Simulation summary

Compound  Case  Method  Remark  Result
a-InGaZnO (In:Ga:Zn = 2:3:1)  interstitial H (charge 0; as H on metal; nearest metals Zn at 1.8 Å, Ga at 2.6 Å, Ga at 2.7 Å, Ga at 2.9 Å and Zn at 3.1 Å)  HSE06 on r²SCAN geometries  not checked against measurements; a learned potential made the glass; this form is never the stable one in HSE06  standard deviation of the whole ESR pattern from In, Ga and H hyperfine splittings 19.7 mT; standard deviation of the whole ESR pattern from In, Ga and H hyperfine splittings (without the nucleus that adds most) 2.1 mT; participation ratio of the spin (as a share of a cell of about 170 atoms) 0.026
amorphous In-Ga-Zn oxide (In:Ga:Zn = 5:1:6)  O vacancy (charge +1; the missing O was bonded to 3 In and 1 Zn; nearest metals Zn at 1.8 Å, In at 2.3 Å, In at 2.5 Å, In at 2.8 Å and In at 2.9 Å)  DFT-r2SCAN  not checked against measurements; a learned potential made the glass; it may ionize in a larger cell; this form is never the stable one in HSE06  standard deviation of the whole ESR pattern from In, Ga and H hyperfine splittings 121.7 mT; standard deviation of the whole ESR pattern from In, Ga and H hyperfine splittings (without the nucleus that adds most) 22.8 mT; participation ratio of the spin (as a share of a cell of about 160 atoms) 0.086
a-InGaZnO$_{4}$ (cooling rate 3 K/ps)  O vacancy (charge +1; the missing O was bonded to 3 In; nearest metals In at 2.1 Å, In at 2.2 Å, In at 2.3 Å, Zn at 2.9 Å and Ga at 3.4 Å)  LAK on r²SCAN geometries  not checked against measurements; a learned potential made the glass; this form is never the stable one in HSE06  standard deviation of the whole ESR pattern from In, Ga and H hyperfine splittings 267.3 mT; standard deviation of the whole ESR pattern from In, Ga and H hyperfine splittings (without the nucleus that adds most) 70.1 mT; participation ratio of the spin (as a share of a cell of about 170 atoms) 0.067
a-InGaZnO (In:Ga:Zn = 2:1:3)  O vacancy (charge +1; the missing O was bonded to 1 Ga and 2 Zn; nearest metals Ga at 1.7 Å, Zn at 2.0 Å, Zn at 2.1 Å, Zn at 3.0 Å and Ga at 3.5 Å)  DFT-r2SCAN  not checked against measurements; a learned potential made the glass; this form is never the stable one in HSE06  standard deviation of the whole ESR pattern from In, Ga and H hyperfine splittings 80.3 mT; standard deviation of the whole ESR pattern from In, Ga and H hyperfine splittings (without the nucleus that adds most) 12.4 mT; participation ratio of the spin (as a share of a cell of about 160 atoms) 0.040